We ran r2SCAN+rVV10//rev-vdW-DF2 on SiHN(CH₃)₂/NiSi(111) with mixed Ni/Si termination (remark: the same calculation in rev-vdW-DF2 missed its lab check) and found that its formation energy relative to CH₄(g), NH₃(g), SiH₄(g) and H₂(g) is -0.02 eV.